{"formula": "calcium diiodide (CaI₂)", "sg": "P3̄m1", "xc": "PBE+D3", "volume [Å³ per atom]": 39.3}
{"formula": "rock-salt calcium monoselenide", "xc": "DFT (PBEsol)", "lattice constant a [Å]": 5.869, "experimental value": "a = 5.91 Å (host lattice for dilute Eu2+ doping)"}